DFT results

With rev-vdW-DF2, we obtain for the band of the Si-O stretch of OH bonded to Si (mixed with the motion of the slab's own bonds; the 3rd highest in wavenumber of 3 such; one mode per cell) at the reacting site after the step O-H* + HfCl4 → O-HfCl3* + HCl on α-quartz SiO<sub>2</sub>(10-10) (7.6 vicinal silanols nm⁻²) (simulation cell of 1.3 nm²) (remark: the product may have lower forms) a mean length of the stretching bonds of 1.656 Å.